DFT results

crystal; case; functional; remark; solute segregation energy with respect to the most stable solute site in bulk Ru (negative for attraction) [eV]
interstitial-site S at the 70° asymmetric boundary joining (10 -6 -4 1) and (8 -6 -2 -9) grain surfaces in Ru (hcp); site at rank 40 of 76 in descending stability according to a machine-learned interatomic potential, solute atoms per area 0.99 nm⁻²; DFT (PBEsol); not checked against measurements; -0.92